Simulation summary

r2SCAN gives GaSb3(PO4)6 [R3] a strongest Raman line of 436 cm-1, a strongest Raman line percent of area of 16, a strongest Raman line efficiency of 77 ×10⁻⁹ per cm per sr, a total Raman efficiency of 470 ×10⁻⁹ per cm per sr and a mean electronic permittivity of 2.79.